PBE run on wurtzite BN, uniaxial strain ε = -2.4% along [11-20] finished: static dielectric constant κ = 7; vs experimental value: unstrained BN (cubic): static permittivity = 7.1 (polycrystal, 298 K, hot-pressed compact of crystallites, infrared reflectivity oscillator analysis)